Calculated properties

Within HSE06+SOC, Zn0.5625Cd0.4375Se/Zn0.8125Cd0.125Mg0.0625S0.125Se0.875 on MgS(001) is found to have a conduction band step from the first layer to the second layer of 0.332 eV, a valence band step from the second layer to the first layer of 0.177 eV, a theoretical E$_g$(first layer) of 1.76 eV and a theoretical E$_g$(second layer) of 2.27 eV.

hexagonal WC(10$\bar{1}$1) grown on trigonal MgO$_2$H$_2$(0001) was studied in r²SCAN+rVV10 (remark: this method failed a lab check: work of separation), where its work of separation per unit area equals 0.782 J/m2.